Computed values

* Ag2 Pt3 (space group P1): r²SCAN density of states within about 0.4 eV of the Fermi level 0.789 states/eV per atom
* Al2 C3 Nb2 Ti3 (space group R-3m), neutral niobium monovacancy (V_{Nb}), calculated in a cell of 40 atoms: HSE06 density of states within about 0.4 eV of the Fermi level 0.291 states/eV per atom